mBEEF predicts that a (001) slab of tetragonal RuGeSi (P4/nmm) (10.7 Å thick film) (remark: doubtful) has a density of states within about 0.2 eV of the Fermi level of 0.313 states/eV per atom.
DFT (PBEsol) gives SnSi3 (Pm) a density of states within about 0.4 eV of the Fermi level of 0.148 states/eV per atom.